Nb (Im-3m, No. 229), Os_Nb at the unstable stacking fault along the 1/2[1-11] slip path on (110)
functional: DFT (r2SCAN)
Bader charge of Os at the site nearest the fault plane: -1.84 e
d$_{NN}$(Os), site closest to fault plane: 2.679 Å
Bader charge on Os in the bulk-like region far from the fault: -1.87 e
Os nearest-neighbour distance far from the fault plane: 2.796 Å
defect relaxation volume away from the fault, in the bulk-like region: -5.5 Å3

Ag (Fm-3m, No. 225), Os solute atom at an Ag lattice site, coherent TB on (111),
functional: DFT (r2SCAN)
Bader charge of Os at the site nearest the fault plane: -0.23 e
d$_{NN}$(Os), site closest to fault plane: 2.863 Å
Bader charge on Os in the bulk-like region far from the fault: -0.21 e
Os nearest-neighbour distance far from the fault plane: 2.861 Å
defect relaxation volume away from the fault, in the bulk-like region: -4.4 Å3

Rh (Fm-3m), Os on Rh's site at the top of the slip by 1/6[11-2] on (111)
functional: DFT (r2SCAN)
Bader charge of Os at the site nearest the fault plane: 0.18 e
d$_{NN}$(Os), site closest to fault plane: 2.617 Å
Bader charge on Os in the bulk-like region far from the fault: 0.18 e
Os nearest-neighbour distance far from the fault plane: 2.668 Å
defect relaxation volume away from the fault, in the bulk-like region: 0.2 Å3